compound & symmetry & theory & remark & mixing energy relative to ZrIr2Co and ZrIr2Fe in the P4/mmm structure [meV per atom] \\
\hline
Zr3Ir6FeCo2 & C2/m & LDA (VWN) & not the ground state; doubtful: it includes the strain energy of another functional's geometry & -0.162 \\